{"formula": "copper oxysulfate (Cu₂O(SO₄))", "sg": "C2/c, No. 15", "xc": "r2SCAN+U", "largest altermagnetic splitting [eV]": 0.36, "mean altermagnetic splitting [eV]": 0.067, "lead of the best altermagnetic order over the best other [meV per magnetic atom]": 4.9}
{"formula": "SrZn2MoN4", "sg": "P41212", "xc": "DFT-r2SCAN", "density [g/cm³]": 5.54, "energy above competing phases [meV/atom]": 30, "cohesive energy [eV/atom]": 4.27}